Simulation summary

| crystal | symmetry | case | method | remark | solution energy (without zero-point energy) [eV] | solution energy (with zero-point energy) [eV] |
|---|---|---|---|---|---|---|
| AuAl2 | Fm-3m | N at a vacancy trap on the Al sublattice, N adjacent to 4 Al, after one lattice Au hops into the Al vacancy, counting the cost of creating the vacancy, N2 gas as N source, pure Al as sink for the removed atom | r2SCAN | not checked against measurements | 1.95 | 1.96 |